Formula  Symmetry  Case  Method  Remark  Result
α-Al₂O₃  -  C-C pair (C_{Al}–C_{O}), charge 0, C1 symmetry  r²SCAN  -  C–C bond length at the defect 1.347 Å; net spin magnetic moment 1 μB
Ga-Zn-O in the amorphous phase (Ga:Zn at. ratio 2:1)  -  O atom (neighbours Ga at 1.84 Å (which has 4 O), Ga at 1.90 Å (4 O), Ga at 1.90 Å (5 O)), defect-free, quenched sample 7, 1 eV broadening, energy scale calibrated to ZnO's measured peak  r2SCAN with half a core hole  not checked against measurements; a learned potential made the glass  O K-edge absorption cross section at the 1st of 3 peaks 1.03 Mb; O K-edge absorption cross section at the 2nd of 3 peaks 0.84 Mb; absolute height of the 3rd of 3 oxygen K-edge absorption peaks 0.67 Mb
α-cristobalite SiO2(101) with 4.9 single silanols per nm²  -  reaction O-Ni(C5H5)* + HCOOH → O-Ni(O2CH)* + CpH (co-reactant's ligand exchange; following O-H* + NiCp2 → O-Ni(C5H5)* + CpH; the grafted Ni is bonded to one O of the surface), 1.63 nm² cell  transition-state theory on HSE06-D3(BJ)//r2SCAN+rVV10  r2SCAN+rVV10 missed its lab check on barriers; a barrierless path may exist; a higher saddle may lie on the way; a spin crossing wasn't calculated; the products lie above the transition state  log10(rate/s⁻¹) per free site from the gas at 1 Torr, 100 °C -5.3; log10(rate/s⁻¹) per free site from the gas at 1 Torr, 200 °C -4.2; log10(rate/s⁻¹) per free site from the gas at 1 Torr, 300 °C -3.5; log10(rate/s⁻¹) per free site from the gas at 1 Torr, 400 °C -2.9; log₁₀ of the first-order rate constant for reaction from the adsorbed state, in s⁻¹, at 100 °C -3.6; log₁₀ of the first-order rate constant for reaction from the adsorbed state, in s⁻¹, at 200 °C -0.3
In-Ga-O in the amorphous phase (In:Ga at. ratio 1:1)  -  O atom (bonded to 3 Ga; 3.75 Å from the defect) at interstitial H (charge -1; as a hydroxyl; nearest metals Ga at 2.3 Å, In at 2.6 Å, In at 2.7 Å, Ga at 2.7 Å and Ga at 2.7 Å)  r²SCAN  not checked against measurements; a learned potential made the glass; metals trap two of the electrons, and in HSE06 such forms are almost never as stable as charge +1; includes a lasting rearrangement of the glass; without the cell's charged background, about 0.2 eV higher per unit of positive charge; with the core hole its sign may differ  initial-state O 1s core-level binding energy shift relative to the O average in the defect-free film -0.16 eV; O 1s binding energy shift without final-state effects, relative to the same atom in the absence of the defect 0.03 eV
vacuum-separated HfO₂ (001) slab containing 6 cation layers and constructed from the monoclinic structure (space group P21/c)  -  2×1 cell, bare, doped with 2 Dy for Hf and 1 O vacancy per 53 Å² cell, dopants in the outermost cation layer  LDA on r2SCAN+rVV10 geometries  the same calculation in r2SCAN+rVV10 missed its lab check  Dy segregation energy relative to the film center, negative when favorable -1.254 eV per Dy
metal-ferroelectric-metal stack of (111)-oriented Pca2_1 Hf₀.₅Zr₀.₅O₂ and Pt(111) electrodes at zero bias  -  6 cation planes thick, ordered alloy, fcc Pt strained to fit the film, abrupt single-domain model, polarization counted from cubic fluorite, with Ta in place of all the outermost cations and 1/2 O added for each outermost cation at its top interface, polarized away from the top interface  RPBE on r2SCAN+rVV10 geometries  not checked against measurements; an electrode reconstructed; an electrode reconstructed in the reference capacitor  Φ_n(top interface) − Φ_n(stoichiometric top interface) -0.55 eV
zero-bias junction of FE Hf₀.₅Zr₀.₅O₂(001) (Pca2_1) with O-terminated RuO₂(100) on both sides  -  8 cation planes thick, ordered alloy, rutile RuO2 strained to fit the film, abrupt single-domain model, polarization counted from cubic fluorite, with 1/2 O added for each outermost cation at its top interface, polarized toward the top interface, at the interface that the polarization points away from  r2SCAN+rVV10  not checked against measurements  interplanar distance from the film's interfacial cation layer to the nearest electrode plane 1.74 Å; interface-plane rumpling on the electrode side 0.37 Å; Bader charge per unit area of the electrode half nearer the interface -0.42 e/nm²; average net Bader charge of the outermost O in the film -1.00 e; maximum protrusion of film oxygen beyond the film's outermost cations 1.59 Å
4H-CSi  -  Sc-F pair (Sc_{Si}–Fᵢ), 4H polytype, charge +1, spin 1/2, on the quasi-cubic site of Si, about Cs symmetry, nucleus: Si with 4 C at 1.86 to 1.89 Å, 4.47 Å from the atom with the most spin, mean of 2 alike  HSE06  rough, as it's sensitive to the k-mesh; the isotropic part lacks core polarization  ²⁹Si principal hyperfine coupling constant (smallest in magnitude) -0.05 MHz; ²⁹Si A-tensor principal component of second-largest magnitude -0.28 MHz; largest-magnitude principal value of the ²⁹Si hyperfine tensor -7.66 MHz
Al(CH2CHCH2)(CH3) adsorbed on Al-terminated NiAl(100)  -  -  RPBE//rev-vdW-DF2  the same calculation in rev-vdW-DF2 missed its lab check; some starts fell apart, so it may be short-lived  E_form (ref. Al(s), CH₄(g), H₂(g)) 3.08 eV
amorphous mixed oxide of indium, gallium and zinc in the atomic proportions 10:1:1  -  O atom (bonded to 3 In; 3.91 Å from the defect) at interstitial H (charge -1; as a hydroxyl; nearest metals Ga at 2.5 Å, In at 2.7 Å, In at 2.9 Å, In at 2.9 Å and In at 2.9 Å)  r²SCAN  such values missed their lab check; a learned potential made the glass; metals trap two of the electrons, and in HSE06 such forms are almost never as stable as charge +1  oxygen-17 quadrupolar coupling C_Q 4.65 MHz; electric field gradient asymmetry parameter 0.48
Ga-Zn-O in the amorphous phase (Ga:Zn at. ratio 1:2)  -  O atom (neighbours Zn at 1.93 Å (which has 4 O), Zn at 1.98 Å (4 O), Zn at 2.00 Å (4 O), Zn at 2.02 Å (4 O); 3.18 Å from the defect) at an O vacancy (charge +1; the missing O was bonded to 1 Ga and 2 Zn; nearest metals Ga at 1.6 Å, Zn at 1.9 Å, Zn at 2.1 Å, Ga at 2.9 Å and Zn at 3.4 Å)  LAK on r2SCAN geometries  not checked against measurements; a learned potential made the glass; this form is never the stable one in HSE06  ¹⁷O Fermi contact term -30.3 MHz; ¹⁷O hyperfine coupling A_xx (smallest-magnitude principal value) -21.7 MHz; ¹⁷O hyperfine coupling A_yy (intermediate-magnitude principal value) -21.8 MHz; ¹⁷O HFC tensor principal value of greatest magnitude -47.4 MHz
elementary step MoI₄* + Si* ⟶ MoI₃* + SiI* on Si-precovered Mo(110) at 10.7 Si per nm²  -  1.12 nm² cell  harmonic transition-state theory on rev-vdW-DF2  this method missed its lab check on clean surfaces' barriers; an adsorbed state may be short-lived; a lower path, on which other bonds change too, may exist; may be too fast, as any rise to the separated fragments isn't counted  200 °C forward rate constant per site at unit coverages, log10(k/s⁻¹) 5.5; 300 °C forward rate constant per site at unit coverages, log10(k/s⁻¹) 6.6; 400 °C forward rate constant per site at unit coverages, log10(k/s⁻¹) 7.5
wurtzite AlN  P6₃mc, #186  B-vacancy pair (B_{Al}–V_{N}), charge 0, spin 1/2, about Cs symmetry, nucleus: B with 3 N at 1.60 to 1.62 Å, part of the defect and with the most spin  r2SCAN on HSE06 geometries  in a test radical the isotropic part was over 25% off the all-electron value  isotropic ¹¹B hyperfine coupling constant 249 MHz; b(¹¹B) (A∥ = a + 2b) 32.1 MHz
reaction CoH(tmeda)Cl* + H* → Co(tmeda)Cl* + H2* on Co(0001)  -  tmeda: tetramethylethylenediamine  r2SCAN+rVV10//rev-vdW-DF2  this method puts whole depositions too far uphill; a pose with a barely broken bond is lower  reaction energy relative to isolated adsorbed species, without coadsorbate interactions 1.05 eV
t-HfO₂  -  Hf-site Co (Co_{Hf})  DD-RSH-CAM  this method missed its lab check on levels  full width at half maximum of the emission band at 300 K for electron capture at charge -1 0.78 eV
In-Zn-O in the amorphous phase (In:Zn at. ratio 5:1)  -  O atom (bonded to 4 In; 3.18 Å from the defect) at an O vacancy holding one H (charge +1; as H on metal; the missing O was bonded to 3 In; nearest metals In at 1.9 Å, In at 2.0 Å, In at 2.1 Å, In at 3.6 Å and In at 3.7 Å)  r²SCAN  such values missed their lab check; a learned potential made the glass; the sign means little, as η is near 1  oxygen-17 quadrupolar coupling C_Q 1.92 MHz; electric field gradient asymmetry parameter 0.97
amorphous mixed oxide of indium, gallium and zinc in the atomic proportions 3:1:1  -  In atom (bonded to 6 O at 2.09 to 2.36 Å), defect-free, quenched sample 5  r²SCAN  such values missed their lab check, which had only other elements; a learned potential made the glass  C_Q (e²qQ/h) of ¹¹⁵In -190 MHz; electric field gradient asymmetry parameter 0.29
the reaction CHC(O)O* → CC(O)O* + H* on Rh(100)  -  -  harmonic transition-state theory on r2SCAN+rVV10//rev-vdW-DF2  the same calculation in rev-vdW-DF2 missed its lab check on barriers  log10 of the rate constant of the forward reaction in s⁻¹ at 200 °C 6.6; log10 of the rate constant of the forward reaction in s⁻¹ at 300 °C 7.9; log10 of the rate constant of the forward reaction in s⁻¹ at 400 °C 8.7; log₁₀(k_−1/s⁻¹), reverse step, per site with θ = 1 for each reacting adsorbate, T = 300 °C 6.4
HfO₄Zr  Pc, #7  Si-W pair (Si_{Hf}–W_{Hf}), polar orthorhombic phase, Hf and Zr in alternate (001) planes, charge -1, spin 3/2, about C1 symmetry, nucleus: Si with 4 O at 1.65 to 1.68 Å, part of the defect, 3.91 Å from the atom with the most spin  HSE06  the isotropic part lacks core polarization  ²⁹Si principal hyperfine coupling constant (smallest in magnitude) -0.11 MHz; ²⁹Si A-tensor principal component of second-largest magnitude -0.25 MHz; largest-magnitude principal value of the ²⁹Si hyperfine tensor -0.88 MHz
Si(001)-(2×1) with all other surface sites capped by H  -  reaction GeH3SiH3(g) → GeH3* + SiH3* (dissociative adsorption) at neighbouring atoms of two dimers in one row (bare Si and bare Si), 2.36 nm² cell  transition-state theory on rev-vdW-DF2//r2SCAN+rVV10  r2SCAN+rVV10 missed its lab check on barriers  log₁₀ of the first-order rate constant for reaction from the adsorbed state, in s⁻¹, at 800 °C 11.1; log₁₀ of the first-order rate constant for reaction from the adsorbed state, in s⁻¹, at 1000 °C 11.2
orthorhombic Hf₀.₅Zr₀.₅O₂(100) film on an amorphous SiO₂ substrate  -  O atom (bonded to 1 Si at 1.63 Å, 1 Zr at 2.15 Å and 1 Hf at 2.24 Å; 2.8 Å from the defect's centre; at the interface) at an O vacancy (charge -2; 0.4 Å into the orthorhombic Hf0.5Zr0.5O2 from the interface) in a stack  PBEsol ΔSCF on HSE06 geometries  atoms' shifts narrowly missed their lab check; one small model of the interface; the alloy is an ordered stand-in  O 1s binding energy shift with respect to the same atom without the defect -2.50 eV; contribution of initial-state effects to the oxygen 1s XPS shift compared with the same atom without the defect -2.00 eV; screening part of the defect-induced O 1s core-level shift (same atom, with vs. without the defect) -0.50 eV
the reaction Ir(CH2CHCHCH2)(Cp)* + O* → Ir(CH2CHCHCH)(Cp)* + OH* on Ir(100)  -  -  RPBE//rev-vdW-DF2  the path may rise further; a lower path, on which other bonds change too, may exist; only an estimate, as no saddle converged  ΔE‡ from the separately adsorbed reactants 0.47 eV
aqueous-phase Si-N cleavage by HF + H₃PO₄ in Si(NH₂)₃-NHSiH₃ (SiN cluster model)  -  3 further explicit waters, etchant at 1 mol/L, its parts already together, associative path  ωB97M-V/SMD//B3LYP-D4  this method missed its lab check; the change with temperature is unreliable; probably overstates the barrier, as another protonated group would leave first; a deeper minimum may come first, from which it would be higher; ωB97M-V's Si-N barriers are far below those from measured etch rates  largest free energy barrier at 80 °C measured from the reactants or any preceding minimum 51.0 kJ mol⁻¹; log10 of the Eyring rate constant per bond (s⁻¹) at 80 °C and 1 M preassociated etchant 5.3; largest free energy barrier at 160 °C measured from the reactants or any preceding minimum 51.7 kJ mol⁻¹; log10 of the Eyring rate constant per bond (s⁻¹) at 160 °C and 1 M preassociated etchant 6.7
hexagonal Si₂Ta  P6₂22, #180  one C atom captured by the Si monovacancy  r²SCAN  not checked against measurements  base-10 logarithm of the number of vacancies per host atom needed to bind half of the carbon atoms at 100 °C -28.9; base-10 logarithm of the number of vacancies per host atom needed to bind half of the carbon atoms at 400 °C -16.7; base-10 logarithm of the number of vacancies per host atom needed to bind half of the carbon atoms at 800 °C -11.1